crystal	symmetry	system	method	remark	result	expt.
Ag2CdGeSe3Te	Cm	-	PET-OMAD-S (machine-learned potential)	-	volume 27.0 A^3/atom	-
RhNi	I4_1/amd	neutral Vac(Ni) defect, 36-atom host supercell, Rh-rich regime	r2SCAN	-	formation energy E_f 1.42 eV	-
Cd2AlIn3O8	R-3m	-	TPSS	doubtful: it includes the strain energy of another functional's geometry	enthalpy of mixing ΔH_mix from the Fd-3m end members CdIn2O4 and CdAl2O4 29.19 meV per atom	-
Y5Ru4Ga	P4/mmm	-	WC	doubtful	near-Fermi-level density of states (DOS, window half-width ≈ 0.2 eV) 0.744 states/eV per atom	-
Ti6Al7	R-3m	Ga substituting for Al (6-fold site), 1 in 28	HSEsol	-	near-Fermi-level density of states (DOS, window half-width ≈ 0.4 eV) 0.381 states/eV per atom	-
NpRh2Ge2	I4/mmm	-	PBEsol	-	near-Fermi-level density of states (DOS, window half-width ≈ 0.4 eV) 1.659 states/eV per atom; spin polarisation near the Fermi level 69.88 %; max. atomic spin moment ms 3.631 μB	-
Cd4ZnS5	R3m	(11-20) slab, 4.0 Å thick layer	r2SCAN+D4+SOC	doubtful: it includes the strain energy of another functional's geometry	surface energy 0.46 J/m²	-
Hf4AlC2Se	P-6m2	(11-20) slab, 8.3 Å thick layer	LDA	-	work function Φ 3.67 eV	-
FePd2Zn	P4/mmm	(110) slab, 7.8 Å thick layer	HSE12s	-	computed band gap 0.00 eV	-
YGe	C2/c	neutral C interstitial, 32-atom cell, Ge-rich	SevenNet-0 (machine-learned potential)	-	formation energy E_f 1.95 eV	-
In2Ga3AlP6	Pm	Pb substituting for Ga (site 2 of 3), 1 in 6	HSE06	doubtful	computed largest gap near EF 0.642 eV; net spin magnetization integrated over the cell 0.000 μB; max. atomic spin moment ms 0.000 μB	-
Zn4SSe3	P3m1	neutral Vac(Se) defect (site 3 of 3), calculated in a cell of 32 atoms	r2SCAN	-	computed largest gap near EF 1.908 eV; computed gap between the highest occupied and lowest unoccupied levels 1.908 eV	-
1T-TiS2	-	Se(S) defect, substituted fraction x = 1/18	r2SCAN+D3(BJ)	-	substitution energy E_sub 0.44 eV	-
SrAuZn2Sn	I4mm	neutral Au vacancy, 25-atom cell, from the pure elements	MS1	doubtful: it includes the strain energy of another functional's geometry	formation energy E_f 1.73 eV	-
Ta3WRu2	-	(101) film, about 9 Å thick ({310} on the underlying cubic axes), with Cu for the outermost Ru	PBEsol	-	computed band gap 0.00 eV	-
Nb2FeNiSn2	I-42d	-	r2SCAN	-	E_form -0.23 eV/atom	-
L21 MnCo2Si	-	Zn(Co) defect, substituted fraction x = 1/16	PBEsol	-	near-Fermi-level density of states (DOS, window half-width ≈ 0.4 eV) 0.389 states/eV per atom; spin polarisation near the Fermi level 52.58 %; net spin magnetization integrated over the cell 39 μB; max. atomic spin moment ms 2.956 μB	-
chalcopyrite ZnSnP2	I-42d	Bi substituting for P, 6.25% Bi	HSE06	-	computed largest gap near EF 1.223 eV; computed gap between the highest occupied and lowest unoccupied levels 1.223 eV	ZnSnP2 (chalcopyrite, I-42d): band gap = 1.45 eV (300 K, direct, undoped)
La6IrCo	R-3	(10-10) slab, 7.8 Å thick layer	vdW-DF-C09	doubtful: it includes the strain energy of another functional's geometry	surface energy 0.93 J/m²	-
BaAgBiTe3	P2_1/m	(010) slab, 4.5 Å thick layer	r2SCAN	-	surface energy 0.34 J/m²	-
NbMoS2Se2	Pm	neutral S vacancy (site 1 of 4), 24-atom cell	r2SCAN+rVV10	-	near-Fermi-level density of states (DOS, window half-width ≈ 0.4 eV) 0.458 states/eV per atom	-
Ti6Pt7Al16	Fm-3m	Ag(Pt) defect (site 1 of 2), substituted fraction x = 1/7	r2SCAN	-	near-Fermi-level density of states (DOS, window half-width ≈ 0.4 eV) 0.310 states/eV per atom	-
CsCl-type NpAs	-	(110) slab, 12.1 Å thick layer	r2SCAN	-	work function Φ 3.79 eV	-
TiTaCu	P4/nmm	-	PBEsol	-	near-Fermi-level density of states (DOS, window half-width ≈ 0.4 eV) 0.896 states/eV per atom	-
Cs4AgI3	Cmmm	Te(I) defect (site 2 of 2), substituted fraction x = 1/12	r2SCANh	-	computed largest gap near EF 2.382 eV; net spin magnetization integrated over the cell 1 μB	-
CuSn2S4	Fd-3m	neutral Vac(S) defect, 28-atom simulation cell, with respect to the elemental phases	PET-OMAD-S (machine-learned potential)	-	formation energy E_f 1.09 eV	-
L12 Ni3Ge	Pm-3m	Re substituting for Ni, 1 in 24	r2SCAN	-	near-Fermi-level density of states (DOS, window half-width ≈ 0.4 eV) 0.731 states/eV per atom	-
Ba2ZnNAs	P2_1/m	neutral N(i) defect, 30-atom simulation cell, with respect to the elemental phases	PBEsol	-	formation energy E_f 0.57 eV	-
Hf2PSe2	R-3m	-	rVV10	-	near-Fermi-level density of states (DOS, window half-width ≈ 0.2 eV) 0.309 states/eV per atom; modulus of rigidity (Hill average) 30.51 GPa; Hill Young's modulus EH 76.34 GPa; elastic stiffness c11 143.7 GPa; elastic stiffness c12 36.50 GPa; elastic stiffness c13 20.01 GPa	-
Rb2MnI6	Fm-3m	(111) slab, 19.2 Å thick layer	PBEsol	-	surface energy 0.08 J/m²	-
Sc8C3N	R-3m	neutral H(i) defect, 48-atom simulation cell, with respect to the elemental phases	PBEsol	-	formation energy E_f -1.16 eV	-
orthorhombic PdSe2	Pbca	Re substituting for Pd, 1 in 8	LDA	-	computed gap between the highest occupied and lowest unoccupied levels 0.000 eV	-